Calculated properties

Crystal	Space group	Theory	Formation energy [eV/atom]
rhombohedral Al2 As5 Ga4 P1	R3	PET-OMat-S (machine-learned potential)	-0.39